Compound & Space group & Case & Theory & Remark & Result \\
\hline
monoclinic HfO₂ & P2₁/c, monoclinic & carbon interstitial defect, net spin moment: 0 μB for charge +2, 1 μB for charge +1 & DFT (r2SCAN) & the host also self-traps holes; such energies were too low in their lab check & vertical emission energy if radiative (hole capture at charge +1) 1.13 eV; vertical photoionization energy (hole release from charge +2) 3.98 eV \\
wurtzite AlN & - & silicon on the nitrogen site, net spin moment: 2 μB for charge +3, 3 μB for charge +2 & hybrid DFT (HSE06) & one charge is never the lowest (negative U); the spin is unsure; a lower electronic state was found; such energies were too low in their lab check & vertical emission energy if radiative (electron capture at charge +3) 1.88 eV; vertical photoionization energy (hole release from charge +3) 3.71 eV \\
HfZrO4 & Pc & Cu on Hf's site, net spin 3 μB at charge 0 and 2 μB at charge -1 & DFT (r2SCAN) & the same atoms are lower as another defect; the spin is unsure; such energies were too low in their lab check & vertical emission energy if radiative (electron capture at charge 0) 3.10 eV \\
wurtzite GaN & P63mc & Os on Ga's site, net spin 0 μB at charge +1 and 1 μB at charge 0 & HISS & such values missed their lab check & vertical emission energy if radiative (electron capture at charge +1) 0.21 eV; vertical photoionization energy (electron release from charge 0) 1.63 eV; vertical emission energy if radiative (hole capture at charge 0) 2.43 eV; vertical photoionization energy (hole release from charge +1) 3.85 eV \\
c-Si & - & zinc–vacancy pair, net spin moment: 0 μB for charge 0, 1 μB for charge -1 & DFT (r2SCAN) & it has rearranged away from the named sites; such energies were too low in their lab check & vertical emission energy if radiative (electron capture at charge 0) 0.24 eV; vertical photoionization energy (electron release from charge -1) 0.28 eV; vertical emission energy if radiative (hole capture at charge -1) 0.49 eV; vertical photoionization energy (hole release from charge 0) 0.53 eV \\
cubic BAs & F-43m & Co on B's site, net spin 2 μB at charge 0 and 3 μB at charge -1 & DD-r2SCAN & such values missed their lab check & vertical emission energy if radiative (electron capture at charge 0) 1.39 eV; vertical photoionization energy (electron release from charge -1) 1.55 eV; vertical emission energy if radiative (hole capture at charge -1) 0.33 eV; vertical photoionization energy (hole release from charge 0) 0.50 eV \\
β-Si₃N₄ & - & germanium on the nitrogen site, N site with 3 Si ligands, mean bond length 1.73 Å, net spin moment 0 μB when the charge is +1 and 1 μB when it is 0 & DFT (r2SCAN) & one charge is never the lowest (negative U); such energies were too low in their lab check & vertical emission energy if radiative (electron capture at charge +1) 0.88 eV; vertical photoionization energy (electron release from charge 0) 3.21 eV; vertical emission energy if radiative (hole capture at charge 0) 1.78 eV; vertical photoionization energy (hole release from charge +1) 4.11 eV \\
bixbyite In₂O₃ & - & gallium on the indium site, In site with 6 O ligands, mean bond length 2.18 Å, net spin moment 1 μB when the charge is +1 and 0 μB when it is 0 & HISS & such values missed their lab check & vertical emission energy if radiative (electron capture at charge +1) 1.33 eV \\
zinc-blende SiGe & F-43m & interstitial Si, an ordered alloy, net spin 0 μB at charge +2 and 1 μB at charge +1 & hybrid DFT (HSE06) & it has rearranged away from the named sites; one charge is never the lowest (negative U); such energies were too low in their lab check & vertical emission energy if radiative (electron capture at charge +2) 0.27 eV; vertical photoionization energy (hole release from charge +2) 0.82 eV \\
4H-SiC & - & interstitial silicon, net spin moment: 1 μB for charge +3, 0 μB for charge +2 & DD-r2SCAN & one charge is never the lowest (negative U); such values missed their lab check & vertical emission energy if radiative (electron capture at charge +3) 2.08 eV; vertical photoionization energy (electron release from charge +2) 2.84 eV; vertical emission energy if radiative (hole capture at charge +2) 0.66 eV; vertical photoionization energy (hole release from charge +3) 1.42 eV \\
α-quartz SiO₂ & P3₂21, trigonal & arsenic on the oxygen site, overall spin moment 1 μB when the defect charge is +2, 0 μB when it is +1, metastable arrangement when it is +1 & DD-r2SCAN & it has rearranged away from the named sites; a lower electronic state was found; a lower state was found; such values missed their lab check & vertical emission energy if radiative (electron capture at charge +2) 4.59 eV; vertical photoionization energy (electron release from charge +1) 6.68 eV; vertical emission energy if radiative (hole capture at charge +1) 3.90 eV; vertical photoionization energy (hole release from charge +2) 5.99 eV \\
m-ZrO₂ & - & hydrogen interstitial defect, overall spin moment 1 μB when the defect charge is 0, 0 μB when it is -1, metastable arrangement when it is 0 & HISS & one charge is never the lowest (negative U); such values missed their lab check & vertical emission energy if radiative (electron capture at charge 0) 0.91 eV; vertical photoionization energy (electron release from charge -1) 4.75 eV \\